Calculated properties

potassium diiodoaurate in #166
functional: r2SCAN+rVV10
distance to the convex hull: 158 meV/atom
cohesion energy: 2.63 eV/atom
calculated density: 3.95 g/cm³
energy of formation including the spin-orbit interaction: -0.689 eV/atom

C8H8N2Br2 in #12
functional: r2SCAN+rVV10
shear modulus: 6.4 GPa
modulus of elasticity: 16.2 GPa
Poisson's ratio: 0.28
calculated density: 2.08 g/cm³
inverse volume compressibility: 11.2 GPa
AU: 2.3

Au3InAl in #11
functional: r²SCAN
cell volume per atom: 19.0 Å^3/atom

SrCaCuO3 in #44
functional: r²SCAN
avg. spin mag. moment per Cu (own + induced): 0.57 Bohr magnetons

Ba2Au3ZnGa4 in #115
functional: r²SCAN
cell volume per atom: 22.6 Å^3/atom

CuAl2S4 in #227
functional: r²SCAN
R(450 nm): 13 %
R(550 nm): 7 %
R(633 nm): 4 %
R(650 nm): 3 %

MnAl2I8 in #12
functional: HSE
theoretical energy band gap: 3.62 eV

CsAc2AgS4 in #63
functional: r2SCAN+rVV10
number of 5p electrons per cesium atom in filled states: 6.0
normalized first moment of the occupied Cs 5p projected density of states about the VBM: -7.58 eV
number of 4d electrons per silver atom in filled states: 9.8
normalized first moment of the occupied Ag 4d projected density of states about the VBM: -3.20 eV
number of 6d electrons per actinium atom in filled states: 1.8
number of 5f electrons per actinium atom in filled states: 0.5

ZrRhPtCu in Pmmm
functional: r²SCAN
N_4d(EF) of Zr in states/(eV·Zr atom): 0.29
N_4d(EF) of Rh in states/(eV·Rh atom): 0.067
N_5d(EF) of Pt in states/(eV·Pt atom): 0.058
N_3d(EF) of Cu in states/(eV·Cu atom): 0.084

K2LaAcTe4 in #10
functional: r2SCAN shifted to the HSE06 gap+SOC
index of refraction at 589 nm for light polarized perpendicular to the ab-plane: 2.52
nb(589 nm): 2.76
refractive index at 589 nm for light polarized along a: 2.76

plutonium hexaboride in #221
functional: r²SCAN
intraband plasma frequency: 1.24 eV
Fermi velocity vF (rms): 1.12 ×10⁵ m/s
figure of merit ρ0λ: 46.5 ×10⁻¹⁶ Ω m²

Ba2Zn15In2 in #166
functional: r²SCAN
cell volume per atom: 18.4 Å^3/atom